Sn2GeSi (Pmm2) (+1% biaxial strain in the (001) plane, other dimensions held) was studied in GFN1-xTB (tight binding), where its energy relative to the unstrained cell equals 2.560 meV/atom and its mean in-plane stress, positive in tension equals 1.457 GPa.
Ga<sub>2</sub>Al<sub>3</sub>NP<sub>4</sub> (Cm) (under biaxial strain of -1% in the (100) plane) was studied in GFN1-xTB (tight binding), where its energy relative to the unstrained cell equals 1.816 meV/atom and its mean in-plane stress, positive in tension equals -1.494 GPa.
Within PET-MAD-S 1.6 (machine-learned potential), monoclinic Ag<sub>3</sub>VO<sub>4</sub> (ε<sub>biax</sub> = +3% in the (001) plane, all other strains zero) is found to have an energy relative to the unstrained cell of 8.911 meV/atom and a mean in-plane stress, positive in tension of 2.852 GPa.
Cd<sub>8</sub>S<sub>4</sub>Se<sub>3</sub>Te (Pm) (uniaxial strain ∥ [001]: +2%, transverse dimensions constant) was studied in Stillinger-Weber (force field), where its energy relative to the unstrained cell equals 3.443 meV/atom and its uniaxial stress, positive in tension equals 2.034 GPa.
Ni (ε<sub>biax</sub> = +1.5% in the (111) plane, all other strains zero) was studied in MEAM (force field), where its energy relative to the unstrained cell equals 6.680 meV/atom and its mean in-plane stress, positive in tension equals 6.265 GPa.
TiMoSi4 (F222) (-1% uniaxial strain along [100]) was studied in MACE-MPA-0 (machine-learned potential), where its energy relative to the unstrained cell equals 1.378 meV/atom and its uniaxial stress, positive in tension equals -3.241 GPa.
α-Si3N4 (P31c) (-3% uniaxial strain along [1-100], other dimensions held) was studied in SevenNet-0 (machine-learned potential), where its energy relative to the unstrained cell equals 11.96 meV/atom and its uniaxial stress, positive in tension equals -12.05 GPa.
SnSiGe<sub>8</sub>C<sub>2</sub> (Cm) (ε<sub>biax</sub> = +1.6% in the (010) plane, all other strains zero) was studied in PET-MAD-S 1.6 (machine-learned potential), where its energy relative to the unstrained cell equals 6.265 meV/atom and its mean in-plane stress, positive in tension equals 3.060 GPa.
Within PBE+D3(BJ), cubic Cs3Sb (Fm-3m) (+0.8% biaxial strain in the (110) plane) is found to have an energy relative to the unstrained cell of 0.489 meV/atom and a mean in-plane stress, positive in tension of 0.201 GPa.
ZrPtS<sub>4</sub> (P2/m) (under biaxial strain of -3% in the (100) plane) was studied in DFT (LDA), where its energy relative to the unstrained cell equals 17.46 meV/atom and its mean in-plane stress, positive in tension equals -5.144 GPa.
In2GaAlSbAs3 (Cm) (-4.5% uniaxial strain along [100]) was studied in DFT (LDA), where its energy relative to the unstrained cell equals 16.42 meV/atom and its uniaxial stress, positive in tension equals -4.339 GPa.
YBiTe<sub>3</sub> (R3m) (under biaxial strain of +0.8% in the (0001) plane) was studied in MACE-MPA-0+D3(BJ) (machine-learned potential), where its energy relative to the unstrained cell equals 0.844 meV/atom and its mean in-plane stress, positive in tension equals 0.502 GPa.
Within rev-vdW-DF2, BiAlSb<sub>2</sub>Te<sub>6</sub> (R3m) (ε<sub>biax</sub> = +2.4% in the (0001) plane, all other strains zero) is found to have an energy relative to the unstrained cell of 9.599 meV/atom and a mean in-plane stress, positive in tension of 1.930 GPa.
Within rigid-ion Morse (force field), Sr<sub>2</sub>ZrTiO<sub>6</sub> (Fm-3m) (under biaxial strain of +1% in the (111) plane) is found to have an energy relative to the unstrained cell of 2.631 meV/atom and a mean in-plane stress, positive in tension of 3.169 GPa.
Within DFT (PBE), zabuyelite (Li<sub>2</sub>CO<sub>3</sub>) (C2/c) (under biaxial strain of -1.5% in the (100) plane) is found to have an energy relative to the unstrained cell of 1.749 meV/atom and a mean in-plane stress, positive in tension of -1.482 GPa.
Within PET-OMAD-S (machine-learned potential), Ru<sub>5</sub>CuAl<sub>6</sub> (Cmmm) (-1.2% [001] uniaxial strain) is found to have an energy relative to the unstrained cell of 1.186 meV/atom and a uniaxial stress, positive in tension of -2.475 GPa.
TiMoS3Se (P3m1) (-1.5% uniaxial strain along [11-20]) was studied in GFN1-xTB (tight binding) (remark: doubtful: it relaxed to a cell whose proportions differ from the given one's by over 8%), where its energy relative to the unstrained cell equals 1.349 meV/atom and its uniaxial stress, positive in tension equals -1.645 GPa.
HfZr2S6 (P-3m1) (-1.5% biaxial strain in the (0001) plane) was studied in rev-vdW-DF2, where its energy relative to the unstrained cell equals 5.706 meV/atom and its mean in-plane stress, positive in tension equals -3.027 GPa.
Li (Fm-3m) (ε<sub>biax</sub> = +3% in the (111) plane, all other strains zero) was studied in MEAM (force field), where its energy relative to the unstrained cell equals 3.608 meV/atom and its mean in-plane stress, positive in tension equals 0.849 GPa.
Within PET-OMAD-S+D3(BJ) (machine-learned potential), W<sub>4</sub>Se<sub>7</sub>S (Cm) (under biaxial strain of -2% in the (001) plane) is found to have an energy relative to the unstrained cell of 8.077 meV/atom and a mean in-plane stress, positive in tension of -3.758 GPa.
natroxalate (NaCO2) (uniaxial ε_[010] = +1%, ε⊥ = 0) was studied in DFT (PBEsol), where its energy relative to the unstrained cell equals 0.205 meV/atom and its uniaxial stress, positive in tension equals 1.002 GPa.
Within DFT (PBE), SnGeO<sub>4</sub> (Cmmm) (under biaxial strain of +2% in the (001) plane) is found to have an energy relative to the unstrained cell of 7.889 meV/atom and a mean in-plane stress, positive in tension of 5.453 GPa.
Within DFT (PBE), Cs<sub>3</sub>Rb<sub>3</sub>O<sub>2</sub>Br<sub>2</sub> (Fmmm) (under biaxial strain of +1.5% in the (001) plane) is found to have an energy relative to the unstrained cell of 1.710 meV/atom and a mean in-plane stress, positive in tension of 0.507 GPa.
Within PET-OMat-S (machine-learned potential), NiO (R-3m) (+3% uniaxial strain along [11-20], other dimensions held) is found to have an energy relative to the unstrained cell of 7.711 meV/atom and a uniaxial stress, positive in tension of 8.770 GPa.